Simulation summary

LAK run on AlGaInP3 [Cm, No. 8], (010)-oriented surface, film thickness 8.0 Å (remark: doubtful: it includes the strain energy of another functional's geometry) finished: surface energy = 0.9 J/m²
DFT-PBE run on ordered Hf0.5Zr0.5Zn [P4mm, No. 99], (110)-oriented surface, film thickness 4.3 Å finished: surface energy = 1.4 J/m²
PET-OMat-S (machine-learned potential) run on CoPtSi2 [Pmc21, No. 26], (010)-oriented surface, film thickness 11.8 Å finished: surface energy = 2.0 J/m²
DFT (LDA) run on anatase-type O2Sn, (100)-oriented surface, film thickness 6.0 Å finished: surface energy = 1.3 J/m²
SevenNet-l3i5 (machine-learned potential) run on Ta2C [Pbcn], (001) surface, 8.1 Å film finished: surface energy = 2.7 J/m²
DFT-PBE run on PtNiAl3 [P3m1], (11-20) surface, 6.2 Å film finished: surface energy = 1.5 J/m²
PET-OMat-S (machine-learned potential) run on NiRuSi2 [P21, No. 4], (100)-oriented surface, film thickness 4.6 Å finished: surface energy = 2.3 J/m²
PW91 run on CoNi2Si6 [I4/mmm, No. 139], (100)-oriented surface, film thickness 3.8 Å (remark: doubtful: it includes the strain energy of another functional's geometry) finished: surface energy = 1.5 J/m²
PET-MAD-S 1.6 (machine-learned potential) run on AsGaInN [R3m, No. 160], (11-20)-oriented surface, film thickness 5.6 Å finished: surface energy = 0.2 J/m²
RPBE run on Ag2Li [P-3m1, No. 164], (0001)-oriented surface, film thickness 6.8 Å finished: surface energy = 0.4 J/m²
DFT-PBEsol run on GeLaPt [I41md, No. 109], (110)-oriented surface, film thickness 4.6 Å (remark: doubtful: it includes the strain energy of another functional's geometry) finished: surface energy = 1.1 J/m²
PET-OMAD-S (machine-learned potential) run on Cl2CuLi [P3m1, No. 156], (11-20)-oriented surface, film thickness 7.8 Å finished: surface energy = 0.1 J/m²
SevenNet-0 (machine-learned potential) run on Ru [Fm-3m, No. 225], (111)-oriented surface, film thickness 4.4 Å finished: surface energy = 2.5 J/m²
DFT-PBE run on Ga3Pt2 [P-3m1, No. 164], (0001)-oriented surface, film thickness 5.2 Å (remark: doubtful: it includes the strain energy of another functional's geometry) finished: surface energy = 0.9 J/m²
DFT-PBEsol run on AlGa2In2P5 [Cm, No. 8], (010)-oriented surface, film thickness 7.9 Å finished: surface energy = 0.8 J/m²
MACE-MPA-0 (machine-learned potential) run on L10 CuNi [P4/mmm, No. 123], (110)-oriented surface, film thickness 14.0 Å finished: surface energy = 1.9 J/m²
MACE-MPA-0 (machine-learned potential) run on 4H-Ag, (0001)-oriented surface, film thickness 16.3 Å finished: surface energy = 0.7 J/m² [measured: Ag (Fm-3m): mean surface energy 1.13 J/m²]
r²SCAN+rVV10 run on N3Ti2V [I4/mmm, No. 139], (110)-oriented surface, film thickness 8.3 Å (remark: doubtful: it includes the strain energy of another functional's geometry) finished: surface energy = 1.7 J/m²
MACE-MPA-0 (machine-learned potential) run on α-Ga2O3 [R-3c, No. 167], (0001)-oriented surface, film thickness 4.5 Å finished: surface energy = 1.1 J/m²
DFT-PBE run on chalcopyrite InLiTe2 [I-42d, No. 122], (110)-oriented surface, film thickness 4.6 Å finished: surface energy = 0.2 J/m²
DFT-r2SCAN run on LiSiNO [Pca21], (100) surface, 13.1 Å film finished: surface energy = 1.8 J/m²
DFT-PBEsol run on Al2O3 [R-3, No. 148], (11-20)-oriented surface, film thickness 9.6 Å finished: surface energy = 1.9 J/m² [measured: Al2O3 (phase not stated): mean surface energy 0.9 J/m²]
SevenNet-l3i5 (machine-learned potential) run on InGaAlAs3 [P3m1], (11-20) surface, 6.2 Å film finished: surface energy = 0.5 J/m²
PET-OMat-S (machine-learned potential) run on trigonal Te [P3121], (0001) surface, 6.0 Å film finished: surface energy = 0.2 J/m²
DFT-r2SCAN run on half-Heusler AuPbY, (110)-oriented surface, film thickness 9.5 Å (remark: doubtful: it includes the strain energy of another functional's geometry) finished: surface energy = 1.1 J/m²
DFT-r2SCAN run on B1 InN, (110)-oriented surface, film thickness 9.9 Å finished: surface energy = 1.8 J/m²
DFT-PBEsol run on NTi [P63/mmc, No. 194], (10-10)-oriented surface, film thickness 7.6 Å finished: surface energy = 2.5 J/m²
MACE-MPA-0 (machine-learned potential) run on Ba2CuO3 [Immm], (001) surface, 12.9 Å film finished: surface energy = 0.4 J/m²
DFT-PBE run on C54 Si2Ti, (010)-oriented surface, film thickness 10.2 Å (remark: doubtful: it includes the strain energy of another functional's geometry) finished: surface energy = 1.9 J/m²
PET-OMat-S (machine-learned potential) run on α-Sr2CrO4 [I4/mmm], (001) surface, 12.7 Å film finished: surface energy = 0.5 J/m²
DFT-r2SCAN run on AuSb2 [Pa-3, No. 205], (001)-oriented surface, film thickness 13.6 Å (remark: doubtful: it includes the strain energy of another functional's geometry) finished: surface energy = 0.4 J/m²
DFT (LDA) run on vacancy-ordered double perovskite Cl6Cs2Sn, (111)-oriented surface, film thickness 6.2 Å finished: surface energy = 0.2 J/m²